{"compound": "scandium molybdenum oxide (Sc₂MoO₆)", "space_group": "P4₂/mnm", "system": "(001) facet, t_film = 9.3 Å", "method": "r²SCAN+D3(BJ)-ATM", "CBM depth below vacuum [eV]": 2.71}
{"compound": "silver palladium oxide (Ag₂PdO₂)", "space_group": "C2/m", "system": "(110) facet, t_film = 8.5 Å", "method": "r²SCAN+rVV10", "CBM depth below vacuum [eV]": 5.25}
{"compound": "Al₂BAs₃(010)", "space_group": "Imm2", "system": "t_film = 17.1 Å", "method": "r²SCAN", "CBM depth below vacuum [eV]": 3.98}
{"compound": "indium aluminum nitride (In₂Al₃N₅)", "space_group": "C2", "system": "(100) facet, t_film = 10.9 Å", "method": "r²SCAN+D3(BJ)", "CBM depth below vacuum [eV]": 3.38}
{"compound": "HfSnPtSe6", "space_group": "R3", "system": "sheet, 1 layer", "method": "HSE06+D3(BJ)", "CBM depth below vacuum [eV]": 4.65}
{"compound": "cadmium mercury zinc selenide (CdHgZnSe₃)", "space_group": "Cm", "system": "(010) facet, t_film = 8.4 Å", "method": "LDA", "CBM depth below vacuum [eV]": 4.43}
{"compound": "cubic ceric oxide(111)", "system": "t_film = 12.5 Å", "method": "r²SCAN+SOC", "CBM depth below vacuum [eV]": 4.49, "experiment": "CeO2 (Fm-3m): electron affinity 4 eV (from conduction band minimum versus vacuum)"}
{"compound": "Bi₂SeO₆(110)", "space_group": "Ccce", "system": "t_film = 5.3 Å", "method": "GGA-PBEsol", "CBM depth below vacuum [eV]": 3.45}